Task: estimate the MS1 result for orthorhombic Si2CSn (Fmm2, #42) (+3.6% biaxial strain in the (001) plane).
Answer: volume 19.7 Å^3/atom

Task: estimate the HSE06 hybrid DFT result for rhombohedral Pt3SiGe4 (R3m, #160).
Answer: DOS within ~0.2 eV of E_F 0.298 states/eV per atom

Q: What does PET-MAD-S 1.6+D3(BJ) (machine-learned potential) give for trigonal KScS2 (P-3m1, #164)?
A: The K_0 is 52 GPa.

Q: What does HSE06 hybrid DFT give for MgCdSSe (P3m1) (-1.5% biaxial strain in the (0001) plane)?
A: The calculated band gap is 2.34 eV.

Q: What does DFT (PBEsol) give for Rb3K2AgSb2 (R-3m)?
A: The conduction-band effective mass is 0.17 m0.

Q: What does DFT (PBEsol) give for cubic WMnMoAl (F-43m, #216)?
A: The K_0 is 218 GPa.

Task: estimate the r2SCAN+SOC result for Ti4Si3Pt (Cmmm).
Answer: volume 14.5 Å^3/atom

Task: estimate the DFT (PBEsol) result for cubic AgICl6 (Fm-3m, #225).
Answer: arithmetic mean of the Voigt and Reuss shear moduli 9.49 GPa, E_Hill 25.91 GPa, C11 60.21 GPa, C12 17.94 GPa, C44 5.18 GPa and Hill-averaged Poisson ratio 0.365

Q: What does r2SCAN meta-GGA give for tetragonal Ti2ZnGe (I4/mmm, #139)?
A: The bulk resistivity × MFP, basal plane is 11.14 10⁻¹⁶ Ω m² and the ρ_0λ along c is 13.35 10⁻¹⁶ Ω m².

Q: What does HSE06 hybrid DFT give for monoclinic Be2Si2N3Sb (C2, #5)?
A: The calculated band gap is 2.37 eV.

Q: What does r2SCAN meta-GGA give for tetragonal Zr2WNi (P4/mmm, #123)?
A: The D_calc is 10.03 g cm⁻³, the average nearest-neighbor distance is 2.832 Å, the a is 3.300 Å, the c is 6.460 Å and the average distance from the Zr site to its 14 nearest neighbors is 3.026 Å.

Task: estimate the DFT (PBEsol) result for tetragonal Cs2KRbCa4Sb4 (I4mm, #107) (-1.5% uniaxial strain along [100], other dimensions held) (remark: without LO-TO splitting).
Answer: maximum zone-center phonon frequency (no LO-TO splitting) 227 cm-1

Task: estimate the r2SCAN+D3(BJ) result for In6S2Se2Te5 (C2/m).
Answer: volume 28.6 Å^3/atom

Q: What does r2SCAN meta-GGA give for tetragonal Sc2ZnGeN4 (I-4, #82) (+2.4% biaxial strain in the (110) plane, other dimensions held)?
A: The average nearest-neighbor distance is 1.982 Å, the shortest N–neighbor distance in the first coordination shell is 1.903 Å and the d_max from N to its first coordination shell is 2.142 Å.

Task: estimate the DFT-LDA result for Ca3SSe2 (Immm).
Answer: E_form -2.19 eV per atom

Q: What does r2SCAN meta-GGA give for tetragonal AgMg2AlS4 (I-42m, #121)?
A: The reciprocal of the direction-averaged inverse hole effective mass is 1.762 m0.